Computed values

HSE06 on r²SCAN geometries run on amorphous gallium-zinc oxide (1:1 Ga:Zn), Ga atom (bonded to 4 O; 3.61 Å from the defect) at interstitial H (charge -1; as H on metal; nearest metals Zn at 1.7 Å, Zn at 1.7 Å, Zn at 3.2 Å, Ga at 3.3 Å and Ga at 3.3 Å) (remark: such values missed their lab check; a learned potential made the glass; usually not the lowest form at this charge) finished: ⁷¹Ga C_Q = -13.9 MHz